We ran r2SCAN on HSE06 geometries on Nb on Hf's site next to interstitial O in monoclinic HfO2 (P21/c) (charge -2, spin 1/2, about C1 symmetry, nucleus: Nb with 8 O at 2.03 to 2.37 Å, part of the defect and with the most spin) (remark: transition-metal guests' couplings missed their lab check; the orbital term is left out, and may be large; in a test radical the isotropic part was over 25% off the all-electron value) and found that its axial part (A∥ − A_iso)/2 of the niobium-93 hyperfine tensor is 90.0 MHz.